First-principles data

Calculations on the reaction NH3(g) + Cl* → NH2* + HCl(g) (exchange with a surface group; the molecule's H atom bonds to the surface group's Cl atom, and the rest of the molecule stays on the surface) at a surface In atom on H-terminated InN(0001) apart from the reaction site (H on 3 of every 4 surface atoms, including a neighbouring In, 1.30 nm² slab cell) with HSE06-D3(BJ)//r²SCAN+rVV10 (remark: not checked against measurements; a lower path may exist; no saddle was found) yield an activation barrier relative to the adsorbed state of 2.69 eV.